Simulation summary

PET-OMat-S (machine-learned potential) predicts that orthorhombic TiWO5 in Pmn2_1 ((100) in-plane biaxial strain of +1.5%, no out-of-plane cell relaxation) has an energy relative to the unstrained structure of 5.972 meV/atom and an average in-plane stress (tensile positive) of 4.386 GPa.
PBEsol+D3 gives orthorhombic tridymite (silica) in C222_1 (uniaxial ε_[100] = +1.5%, ε⊥ = 0) an energy relative to the unstrained structure of 0.549 meV/atom and a uniaxial normal stress (compression negative) of 0.897 GPa.